{"formula": "InB4N4P", "sg": "R3m", "xc": "HSE12s", "calculated VBM–CBM gap [eV]": 0.00}
{"formula": "TiInSeS", "sg": "R3m", "case": "lattice fixed to that of ZrInSeS", "xc": "HSEsol", "average DOS within approximately ±0.2 eV of the Fermi level [states/eV per atom]": 0.606, "average vF [10⁵ m/s]": 3.661}
{"formula": "CaH4O2BrCl", "sg": "Cm", "xc": "HSE", "remark": "without LO-TO splitting", "highest phonon wavenumber at q = 0 (without LO–TO splitting) [1/cm]": 3698}
{"formula": "Ba2Ga", "sg": "I4/mmm", "xc": "vdW-DF2", "mean atomic volume [A^3/atom]": 46.3}
{"formula": "PbZrO3", "sg": "P21/m", "case": "at 8 gigapascals", "xc": "r²SCAN", "unit cell dimension a [Å]": 5.503, "lattice parameter b [Å]": 3.410, "unit-cell edge length c [Å]": 7.016, "mass per unit volume [g/cm3]": 8.786, "average distance from each atom to its closest neighbor [Å]": 2.120, "shortest Zr–X distance (X in the first shell) [Å]": 2.064, "measured": "PbZrO3 (Pbam) at ambient pressure: density = 8.3 g/cm³"}
{"formula": "YPdCd4", "sg": "F-43m", "xc": "HSE", "remark": "without LO-TO splitting", "highest phonon wavenumber at q = 0 (without LO–TO splitting) [1/cm]": 233}
{"formula": "KIrS2", "sg": "P-3m1", "xc": "r2SCAN+SOC", "calculated minimum direct band gap [eV]": 1.670}
{"formula": "MgRuGa", "sg": "Cmcm", "xc": "HSEsol", "average DOS within approximately ±0.2 eV of the Fermi level [states/eV per atom]": 0.250}
{"formula": "Ta2CoNi3", "sg": "R-3m", "xc": "r2SCAN+rVV10", "average DOS within approximately ±0.2 eV of the Fermi level [states/eV per atom]": 1.143}
{"formula": "K2CaZnF6", "sg": "Fm-3m", "xc": "HSE", "min. optical phonon freq. at Γ (imag. as negative) [1/cm]": -66.25}
{"formula": "In4GaP3Sb2", "sg": "Imm2", "xc": "GGA-PBEsol", "Hill-averaged shear modulus GH [GPa]": 27.57, "VRH Young's modulus [GPa]": 71.26, "VRH Poisson's ratio": 0.292, "hardness (Vickers, empirical estimate) [GPa]": 4.163, "vL (polycrystal) [km/s]": 4.253, "polycrystalline transverse sound velocity [km/s]": 2.304}
{"formula": "SrCa3Pb6Ga2", "sg": "R3m", "xc": "r2SCAN+SOC", "remark": "doubtful", "average DOS within approximately ±0.4 eV of the Fermi level [states/eV per atom]": 0.440}
{"formula": "SrPb2Br5Cl", "sg": "Cm", "case": "lattice fixed to that of CaPb2Br5Cl", "xc": "r²SCAN", "min. optical phonon freq. at Γ (imag. as negative) [1/cm]": 21.60, "average high-frequency dielectric constant": 3.937, "orientationally averaged refractive index in the long-wavelength limit": 1.984}
{"formula": "ordered PdSi0.75Ge0.25", "sg": "Pm", "xc": "GGA-PBEsol", "bulk modulus [GPa]": 164}
{"formula": "ordered In2Al0.5Ga0.5N2Sb", "sg": "P1", "xc": "M06-SX", "calculated VBM–CBM gap [eV]": 0.00}
{"formula": "NiPt2Au9", "sg": "C2/m", "case": "(001) biaxial strain, ε = +1.5%", "xc": "GGA-PBEsol", "min. optical phonon freq. at Γ (imag. as negative) [1/cm]": 47.03}
{"formula": "Ca2LaTaO6", "sg": "C2/m", "case": "+1.12% shear strain between [100] and [010]", "xc": "HSE", "calculated VBM–CBM gap [eV]": 4.66}
{"formula": "NiTe", "sg": "R3m", "case": "lattice fixed to that of PdTe", "xc": "r2SCAN+SOC", "average DOS within approximately ±0.2 eV of the Fermi level [states/eV per atom]": 0.687}
{"formula": "MgRh5", "sg": "R32", "case": "at 12 gigapascals", "xc": "r²SCAN", "relative volume change [%]": -4.673}
{"formula": "SnSi6C7", "sg": "R3m", "xc": "PET-OMAD-S (machine-learned potential)", "min. optical phonon freq. at Γ (imag. as negative) [1/cm]": 78.72, "average lattice thermal conductivity at 300 K [W/(m K)]": 146.8, "lattice thermal conductivity perpendicular to the c axis at 300 K [W/(m K)]": 191.1, "c-axis κ_lat at 300 K [W/(m K)]": 58.19, "isotropic average of the lattice thermal conductivity tensor at 300 K in the absence of isotopic disorder [W/(m K)]": 181.4}
{"formula": "Cu3Si", "sg": "I4/mmm", "xc": "r²SCAN", "ρph(300 K) in the ab plane [μΩ·cm]": 5.417, "phonon resistivity ρph parallel to c at T = 300 K [μΩ·cm]": 6.926, "EPC constant λ": 0.261, "electron mean free path at 300 K [nm]": 16.56, "measured": "Cu3Si (phase not stated): resistivity = 53 μΩ cm (film, 293 K)"}
{"formula": "Ga5As4Bi", "sg": "Imm2", "xc": "PET-OMat-S (machine-learned potential)", "Hill-averaged shear modulus GH [GPa]": 32.47, "VRH Young's modulus [GPa]": 80.70, "VRH Poisson's ratio": 0.242, "vL (polycrystal) [km/s]": 4.142, "polycrystalline transverse sound velocity [km/s]": 2.415, "elastic Debye temperature θD [K]": 270.7}
{"formula": "Sn3SeS5", "sg": "R3", "case": "uniaxial strain ε = -2.25% along [11-20]", "xc": "HSE06+D3(BJ)", "mean atomic volume [A^3/atom]": 22.0}
{"formula": "cubic InN", "case": "(001) biaxial strain, ε = +1.6%", "xc": "r²SCAN", "min. optical phonon freq. at Γ (imag. as negative) [1/cm]": 438.7}